reaction MoO2(acac)2(g) + 11/3 O3(g) → Mo(s) + 10 CO(g) + 7 H2O(g), acac: acetylacetonate / ωB97M-V with measured sublimation enthalpies (remark: this method missed its lab check) / reaction enthalpy at 298 K: -23.10 eV